Simulation summary

vdW-DF-cx predicts that Ga$_{18}$MgCa$_{17}$Se$_{18}$S$_{27}$ (P3m1) has a formation energy from the elements of -1.31 eV atom⁻¹.